Calculated properties

Task: estimate the PBEsol on HSE06 geometries result for Cd on Ga's site next to Cd on Ga's site in zinc-blende GaP [F-43m] (charge -1, spin 1/2, about C2v symmetry, nucleus: P with 4 Ga at 2.35 to 2.36 Å, 6.61 Å from the atom with the most spin, mean of 4 alike) (remark: the isotropic part lacks core polarization; in a test radical the isotropic part was over 25% off the all-electron value).
Answer: ³¹P isotropic hyperfine interaction a_iso 7.22 MHz and ³¹P anisotropic hyperfine coupling constant b (A∥ = a + 2b) 6.19 MHz